Calculated properties

* Si-terminated bare CoSi<sub>2</sub>(111) surface (outermost trilayer Si-Co-Si), Ge atom (in Cl3Ge; bonded to 3 Cl, and to Co of the surface) of reacted GeCl4 (split into Cl3Ge (on Co and Si) and Cl (on Co and Si)), coverage 0.91 per nm²: r2SCAN+rVV10 (remark: other products may be lower) d<sub>min</sub>(Ge–Cl) 2.16 Å, distance from Ge to its farthest bonded Cl neighbor 2.61 Å, r(Ge_ads–Co_surf) 2.24 Å, Δz above the uppermost heavy atom of the adsorbate-free surface 1.9 Å